Computed values

At the r2SCAN+rVV10 level, a bilayer of BiTeBr (Te-Bi-Br from the bottom) on BiTeBr (Br-Bi-Te from the bottom) sliding from AcB CbA to AcB AcB stacking (sites labeled bottom to top, uppercase for anions and lowercase for cations) (remark: not checked against measurements) shows a lattice constant (fixed at the lone layer's) of 4.276 Å, a magnitude of the electrostatic potential step across a lone BiTeBr layer on this lattice of 0.798 V, an interlayer binding energy (in AcB AcB stacking) of 15.10 meV/Å², a sliding barrier (out of AcB AcB stacking) of 26.65 meV per unit cell, a sliding barrier per area (out of AcB AcB stacking) of 1.683 meV/Å² and a sliding barrier (out of AcB CbA stacking) of 15.15 meV per unit cell.
According to DD-PBE0 + transition-state theory with r2SCAN prefactors, fluorine interstitial (F_i) in a-In-Ga-Zn-O with In:Ga:Zn = 2:3:1 (site mean) (remark: a learned potential made the glass; not checked against measurements; a lower hop is often missed; one hop doesn't show how mobile it is) has a log10 of the lowest-barrier hop's rate per second (charge -1, F moves to another place, at 100 °C) of -2.0, a log10 of the lowest-barrier hop's rate per second (charge -1, F moves to another place, at 250 °C) of 2.2 and a log10 of the lowest-barrier hop's rate per second (charge -1, F moves to another place, at 400 °C) of 4.6.